Calculated properties

| formula | system | method | remark | base-10 logarithm of the barrier-crossing rate constant in s⁻¹ at 400 °C | base-10 logarithm of the barrier-crossing rate constant in s⁻¹ at 600 °C | base-10 logarithm of the barrier-crossing rate constant in s⁻¹ at 800 °C | base-10 logarithm of the barrier-crossing rate constant in s⁻¹ at 1000 °C |
|---|---|---|---|---|---|---|---|
| otherwise clean Si(001)-(2×1) surface | reaction BH* → B* + H* (decomposition of an adsorbed fragment; the group's H moves to a surface Si atom that is two bonds from its site) bridging the two atoms of one dimer (Si and Si), 2.36 nm² cell | transition-state theory on RPBE//r2SCAN+rVV10 | r2SCAN+rVV10 missed its lab check on barriers | 0.9 | 3.7 | 5.4 | 6.6 |